{"formula": "the reaction Al(Me-amd)(CH3)* → Al(Me-amd)* + CH3* on Ni(111)", "case": "Me-amd: N,N'-dimethylacetamidinate", "xc": "harmonic transition-state theory on rev-vdW-DF2", "remark": "this method missed its lab check on barriers", "log10 of the forward rate constant in s⁻¹ (200 °C)": 10.6, "log10 of the forward rate constant in s⁻¹ (300 °C)": 11.4, "log10 of the forward rate constant in s⁻¹ (400 °C)": 11.9, "log10 of the backward rate constant in s⁻¹ (300 °C, per site at unit coverages)": 8.8}
{"formula": "amorphous In-Ga-Zn oxide (In:Ga:Zn = 4:1:1)", "case": "Ga atom (bonded to 4 O; 3.23 Å from the defect) at interstitial H (charge -1; as a hydroxyl; nearest metals In at 2.4 Å, Zn at 2.6 Å, In at 2.8 Å, In at 2.8 Å and In at 3.1 Å)", "xc": "LAK on r²SCAN geometries", "remark": "such values missed their lab check; a learned potential made the glass; metals trap two of the electrons, and in HSE06 such forms are almost never as stable as charge +1; includes a lasting rearrangement of the glass", "quadrupole coupling C_Q of ⁷¹Ga [MHz]": 18.2}
{"formula": "Ge(111) with a single hydrogen atom chemisorbed on each first-layer germanium atom", "case": "etch step (*Ge)3GeH + HBr(g) → (*Ge)3GeBr + H2(g) (HBr replacing H), simulation box with 1.25 nm² in-plane area", "xc": "transition-state theory on HSE06-D3(BJ)//r²SCAN+rVV10", "remark": "r2SCAN+rVV10 missed its lab check on barriers", "log10 of the rate of crossing the barrier in s⁻¹ (from the gas at 1 Torr, per free site, 25 °C)": -11.2, "log10 of the rate of crossing the barrier in s⁻¹ (from the gas at 1 Torr, per free site, 250 °C)": -4.8, "log10 of the rate of crossing the barrier in s⁻¹ (from the gas at 1 Torr, per free site, 600 °C)": -1.3, "log10 of the rate constant of crossing the barrier in s⁻¹ (from the adsorbed state, 25 °C)": -5.0, "log10 of the rate constant of crossing the barrier in s⁻¹ (from the adsorbed state, 250 °C)": 2.7}
{"formula": "In-Ga-Zn oxide (amorphous, 2:1:1 metal atomic ratio)", "case": "In atom (with a share of the trapped electrons; neighbours O at 2.12, 2.25, 2.26 and 2.30 Å; nearest metal Zn at 2.90 Å; 2.6 Å from the defect) at interstitial H (charge -1; as a hydroxyl; nearest metals In at 2.6 Å, Zn at 2.6 Å, In at 2.6 Å, In at 2.6 Å and Zn at 2.7 Å)", "xc": "LAK ΔSCF on r²SCAN geometries", "remark": "not checked against measurements; a learned potential made the glass; it may ionize in a larger cell; metals trap two of the electrons, and in HSE06 such forms are almost never as stable as charge +1; without the cell's charged background, about 0.2 eV higher per unit of positive charge", "core-level In 3d binding-energy shift (relative to its element's mean in the defect-free film) [eV]": -0.80}
{"formula": "reaction of Si(OH)₃-OPO(OH)₂ (phosphosilicate glass model cluster) with H₃PO₄ in water to break the Si–O bond", "case": "3 added explicit waters, c(etchant) = 1 mol/L, along the associative path", "xc": "ωB97M-V/SMD//B3LYP-D4", "remark": "this method missed its lab check", "Gibbs energy of the reactant complex relative to the separated reactants (25 °C) [kJ/mol]": -2.3, "Gibbs energy of the first transition state relative to the separated reactants (Si-O forms, 25 °C) [kJ/mol]": 18.6, "Gibbs energy of the intermediate relative to the separated reactants (adduct, 25 °C) [kJ/mol]": 16.8, "Gibbs energy of the second transition state relative to the separated reactants (Si-O breaks, 25 °C) [kJ/mol]": 24.9, "Gibbs energy of the product complex relative to the separated reactants (25 °C) [kJ/mol]": 3.0}
{"formula": "reaction MoO₂I₂* + H* → MoO₂I* + HI* on the Mo(110) surface", "xc": "RPBE//rev-vdW-DF2", "remark": "no saddle, and the path may rise further", "energy of the proposed path's top above the separately adsorbed reactants [eV]": 2.20}
{"formula": "N adsorbed on clean NiAl(110), coverage 17.3 nm⁻²", "case": "reaction N(g) → N(surface), periodic surface cell, 0.92 nm² in area", "xc": "RPBE//r²SCAN+rVV10", "remark": "r2SCAN+rVV10 missed its lab check; a rebuilt layer, which a real surface needn't reach", "mean reaction energy (from zero up to this coverage) [eV]": -4.99}
{"formula": "reaction CH₃C(O)CC(CH₃)O* → CH₃CCC(CH₃)O* + O* on Ru/Si-terminated CsCl-type RuSi(110)", "xc": "rev-vdW-DF2", "C-O distance in the transition state (breaking bond) [Å]": 1.98, "magnitude of the transition state's imaginary frequency (rigid slab) [cm-1]": 315, "net Bader charge on the adsorbate in the transition state [e]": -2.68, "zero-point correction to the forward barrier [eV]": -0.10}
{"formula": "B + Zn system (two neutral atoms in free space)", "case": "lowest electronic state found, relative to the separated-atom limit", "xc": "scalar-relativistic MP2", "remark": "not checked against measurements", "interaction energy (0.1 Å apart) [eV]": 10547.3, "interaction energy (0.125 Å apart) [eV]": 7330.0, "interaction energy (0.15 Å apart) [eV]": 5315.0, "interaction energy (0.2 Å apart) [eV]": 3019.2, "interaction energy (0.25 Å apart) [eV]": 1857.3, "interaction energy (0.3 Å apart) [eV]": 1223.6}
{"formula": "α-aluminum fluoride", "case": "interstitial B, chemical potentials referenced to the elemental phases", "xc": "rev-vdW-DF2 with HSE06 band edges", "remark": "a lower state may be missing; not checked against measurements", "formation energy with Fermi level in mid gap [eV]": 4.21, "most stable charge with Fermi level in mid gap [e]": 1}
{"formula": "NbAs", "sg": "I41md", "case": "free-standing 1.18 nm thick (001) film, 8 atomic layers, unlike faces with the top one Nb-terminated, with 8.3 O atoms/nm² adsorbed in an ordered layer on the top face, 300 K, current along the less conductive in-plane <100> axis", "xc": "r²SCAN", "remark": "not checked against measurements", "ballistic conductance per width (Fermi level shifted by -0.2 eV) [G₀/nm]": 6.18, "ballistic conductance per width (Fermi level shifted by -0.1 eV) [G₀/nm]": 5.16, "ballistic conductance per width (Fermi level shifted by +0.1 eV) [G₀/nm]": 3.89, "ballistic conductance per width (Fermi level shifted by +0.2 eV) [G₀/nm]": 3.77}
{"formula": "Si₀.₅Ge₀.₅(100)-(2×1):H with one H per dimer atom", "case": "surface Ge atom (bonded to H and 2 Ge, and to Zn of the adsorbate; 0.2 Å above the adsorbate-free surface's top heavy atom) beside reacted ZnEt2 (split into C2H5Zn (on Ge) and C2H5 (on Si)), adsorbed at a surface density of 0.82 × 10¹⁴ per cm²", "xc": "r²SCAN ΔSCF on r²SCAN+rVV10 geometries", "remark": "its lab check passed, but had no case like this; one random arrangement of the alloy; a 3p hole stands in for the 3d one; other products may be lower", "core-level Ge 3d5/2 binding energy (from the vacuum level of the adsorbate-free surface, calibrated to one measured line) [eV]": 33.61, "core-level Ge 3d5/2 binding-energy shift (relative to the substrate's own line) [eV]": -0.02, "initial-state part of the Ge 3d5/2 shift (relative to the substrate's own line) [eV]": -0.21, "final-state (screening) part of the Ge 3d5/2 shift (relative to the substrate's own line) [eV]": 0.19}
{"formula": "a free-standing (101) film of 2 cation layers cut from tetragonal (P42/nmc) ZrO2", "case": "indexed on a 3.6 × 3.6 × 5.2 Å cell, bare", "xc": "r²SCAN on r²SCAN+rVV10 geometries", "remark": "not checked against measurements", "surface energy (mean of both faces) [J/m2]": 1.2, "energy relative to the bulk monoclinic (P21/c) phase [meV per cation]": 918.2, "energy of the crystal that it was cut from relative to the bulk monoclinic (P21/c) phase [meV per cation]": 79.8, "magnitude of the difference between its faces' vacuum levels [eV]": 0.00}
{"formula": "CH₂CHCH₂ adsorbate on the silicon-terminated (111) face of CoSi₂ already covered by 16.1 additional silicon atoms per square nanometer", "case": "slab area 1.12 × 10⁻¹⁴ cm² per cell", "xc": "rev-vdW-DF2", "net Bader charge on the adsorbate [e]": -1.60, "work function change on adsorption [eV]": -0.76, "highest harmonic wavenumber of the adsorbate [cm-1]": 2970}
{"formula": "the aqueous cleavage of the Si-Cl bond of Si(SiH3)3-Cl (a cluster model of silicon after a halogen's etch) by F⁻", "case": "2 further explicit waters, etchant at 1 mol/L, associative path", "xc": "ωB97M-V/SMD//B3LYP-D4", "remark": "this method missed its lab check; rough, as its top isn't a saddle", "gas-phase electronic part of the Gibbs energy barrier at 25 °C [kJ/mol]": 117.1, "continuum solvation part of the Gibbs energy barrier at 25 °C [kJ/mol]": -63.9, "zero-point part of the Gibbs energy barrier at 25 °C [kJ/mol]": -5.1, "thermal enthalpy part of the Gibbs energy barrier at 25 °C [kJ/mol]": 1.7, "entropic (-TΔS) part of the Gibbs energy barrier at 25 °C [kJ/mol]": -6.9}
{"formula": "regular network O atom close to the interface of amorphous Al₂O₃ on amorphous InGaZn₄O₇", "case": "2.6 Å into the amorphous InGaZn4O7 from interface 2, total charge +1, reaction: O-H → H on another O, sought towards the channel's middle", "xc": "HISS + transition-state theory with a kT/h prefactor", "remark": "one path at one site in one model; not checked against measurements", "log10 of the zero-point-corrected forward rate per second (at 125 °C)": 1.4, "log10 of the zero-point-corrected forward rate per second (at 400 °C)": 6.3, "log10 of the zero-point-corrected reverse rate per second (at 125 °C)": 0.6, "log10 of the zero-point-corrected reverse rate per second (at 400 °C)": 5.9}
{"formula": "WO2Cl2 adsorbed on W(110)", "xc": "RPBE//rev-vdW-DF2", "remark": "the same calculation in rev-vdW-DF2 missed its lab check on binding energies; a pose with a barely broken bond is lower; some starts fell apart, so it may be short-lived", "harmonic free energy of adsorption at 10 Pa (200 °C) [eV]": -0.90, "harmonic free energy of adsorption at 10 Pa (300 °C) [eV]": -0.62, "harmonic free energy of adsorption at 10 Pa (400 °C) [eV]": -0.34}
{"formula": "low-density amorphous InGaZnO₄ (5.24 g/cm³)", "case": "In atom (bonded to 5 O and 1 H; to 5 O without the defect; 2.26 Å from the defect) at an O vacancy holding two H (charge 0; as two H on metals; the missing O was bonded to 1 In, 1 Ga and 1 Zn; nearest metals Ga at 1.7 Å, Zn at 1.8 Å, In at 2.7 Å, Zn at 2.8 Å and In at 3.5 Å)", "xc": "r²SCAN", "remark": "not checked against measurements; a learned potential made the glass; with the core hole its sign may differ", "initial-state In 1s binding-energy shift (relative to its element's mean in the defect-free film) [eV]": -0.06, "initial-state In 1s binding-energy shift (relative to the same atom without the defect) [eV]": -0.09}
{"formula": "SnO₂ (rutile) (111)[11̄0] STGB", "xc": "HSE", "remark": "from thin grains and few k-points, so it can be tenths of an eV off", "calculated band gap [eV]": 2.85, "highest occupied level relative to the bulk valence band maximum [eV]": -0.02, "lowest empty level relative to the bulk conduction band minimum [eV]": -0.10}
{"formula": "amorphous-phase Ru₂Si", "case": "melt-quench model", "xc": "LDA on PBEsol geometries", "remark": "a learned potential made the glass", "density of states at the Fermi level [states/(eV atom)]": 0.78, "energy above the Pnma crystal [eV/atom]": 0.177}
{"formula": "amorphous In-Ga-Zn oxide (In:Ga:Zn = 1:1:2)", "case": "O atom (bonded to 1 In, 1 Ga and 2 Zn; 3.36 Å from the defect) at an O vacancy (charge +2; the missing O was bonded to 1 Ga and 2 Zn; nearest metals Zn at 2.4 Å, Zn at 2.5 Å, Ga at 3.0 Å, Zn at 3.6 Å and Zn at 3.6 Å)", "xc": "r²SCAN", "remark": "such values missed their lab check; a learned potential made the glass", "quadrupole coupling C_Q of ¹⁷O [MHz]": -3.25, "field-gradient asymmetry η": 0.77}
{"formula": "WCl₆ + CH₃ → WCl₅ + CH₃Cl (abstraction, gas phase)", "xc": "CCSD(T)//ωB97X-D3(BJ)", "remark": "the same calculation in ωB97M-V missed its lab check on transition metals' reaction enthalpies; strong spin-orbit coupling is left out", "reaction enthalpy at 298 K [kJ/mol]": -135.9}
{"formula": "[Zn(C₁₀H₁₂N₂O₈)]²⁻(aq)", "case": "distorted octahedral, singlet, ligand bound by 2 amine N and 4 carboxyl O; ligand, in any protonation state: ethylenediaminetetraacetate", "xc": "B3LYP-D4/C-PCM with no outer waters", "shortest bond length from Zn to the ligand's carboxyl O [Å]": 2.083, "longest bond length from Zn to the ligand's carboxyl O [Å]": 2.122, "bond length from Zn to the ligand's amine N [Å]": 2.220}
{"formula": "3C-silicon carbide", "case": "substitutional Mo on the C site, q = +2, Mo relaxed off-site, no electron–phonon scattering, defect density 1e20 cm⁻³", "xc": "r²SCAN + T-matrix and Boltzmann transport", "remark": "this method missed its lab check on dopants that give free carriers; may not be converged in the phonon mesh", "lattice thermal conductivity at 300 K (with only the defect's mass change) [W/(m K)]": 211}
{"formula": "gas-phase reaction YCp2(NHtBu) → YCp2 + NHtBu", "xc": "a collision-limit estimate on r²SCAN-D4//PBE0-D3(BJ)", "remark": "not checked against measurements", "log10 of an upper bound on the high-pressure rate constant in s⁻¹ (200 °C)": -20.2, "log10 of an upper bound on the high-pressure rate constant in s⁻¹ (300 °C)": -13.1, "log10 of an upper bound on the high-pressure rate constant in s⁻¹ (400 °C)": -8.1}
{"formula": "AlCl₃ on amorphous SiO₂ with 4.1 Si-CH₃ groups/nm²", "case": "adsorbed without dissociation, 0.69/nm²", "xc": "RPBE-D3//r²SCAN+rVV10", "remark": "not checked against measurements; one small patch, and a learned potential made the glass", "adsorption energy (against half a free Al2Cl6 molecule) [eV]": -0.57}
{"formula": "6-atom Ti cluster on the bare (001) surface of tetragonal, β-Mo₂N-type W₂N", "case": "putative global minimum, unreacted with the surface", "xc": "GGA-PBEsol", "remark": "the same calculation in r2SCAN+rVV10 missed its lab check; a larger cell may hold a lower, longer shape; rests on an intact structure that is metastable against reacting with the surface; the surface is metastable, as it has a lower form", "binding energy per atom against isolated adatoms (positive if bound) [eV]": 0.52, "energy to detach one atom as an isolated adatom [eV]": 0.76, "energy per atom relative to the bulk metal [eV]": -0.19, "binding energy per atom against free atoms (positive if bound) [eV]": 6.01, "energy to split into adsorbed clusters of 4 and 2 atoms [eV]": 0.81, "energy to split into adsorbed clusters of 3 and 3 atoms [eV]": 1.47}
{"formula": "an O vacancy with 2 N in place of 2 O beside it near the interface of amorphous HfO2 on amorphous In2O3", "case": "1.3 Å into the amorphous In2O3 from interface 1", "xc": "HSE", "remark": "one site in one model; a metastable level; the glass itself may hold the carrier; a nearby site is lower; a lower state of another sort isn't counted; this method missed its lab check", "transition level above valence band of amorphous In2O3 (+4/+3) [eV]": 1.83, "transition level above valence band of amorphous In2O3 (+3/+2) [eV]": 0.44}
{"formula": "Ru atom inserted into amorphous Ru₃₇Ta₃₇N₂₆", "case": "relaxed from the largest voids, site-averaged", "xc": "PBEsol on r²SCAN geometries", "remark": "not checked against measurements; a learned potential made the glass", "solution energy (against bulk Ru) [eV]": 1.01}
{"formula": "β-silicon nitride", "case": "interstitial C, charge +1, C1 symmetry, local vibrational mode: the 2nd highest of 2, mostly of atoms other than the defect's C, in a phonon gap", "xc": "RPBE at r²SCAN's lattice", "remark": "its lab check passed, but had no case like this; may lie within the host's longitudinal optical band", "harmonic wavenumber [cm-1]": 743}
{"formula": "exit-channel complex of the gas-phase WOF₄ + Si₂H₆ → WH(O)F₃ + SiH₃SiH₂F ligand exchange", "case": "2S+1 = 1", "xc": "r²SCAN-D4//ωB97X-D3(BJ)", "remark": "not checked against measurements", "enthalpy at 298 K relative to the separated reactants [kJ/mol]": -6.3}
{"formula": "hexagonal gallium nitride", "sg": "P6₃mc, hexagonal", "case": "c-type screw dislocation threading along [0001], [0001] Burgers vector, [0001] line, energetically preferred core among those found, dipole supercell, dipole separation 18 Å", "xc": "HSE06 on r²SCAN geometries", "remark": "this method missed its lab check", "highest filled level above the bulk valence band (with a bulk gap of 3.21 eV) [eV]": 1.11, "lowest empty level above the bulk valence band (with a bulk gap of 3.21 eV) [eV]": 3.06}